DFT results

1. InTaS₂ [P6₃/mmc]: r²SCAN principal component of the electric field gradient at the indium site 6.09 ×10²¹ V/m², η of the EFG at In 0.00, unsigned quadrupole coupling constant (QCC) of In 114 MHz, highest nuclear quadrupole resonance frequency of indium 19.0 MHz, principal component of the electric field gradient at the tantalum site -10.5 ×10²¹ V/m², η of the EFG at Ta 0.00